DFT results

PtTi₁₅O₃₂ (space group I4̄m2, #119) | r²SCAN+U | calculated band gap: 1.97 eV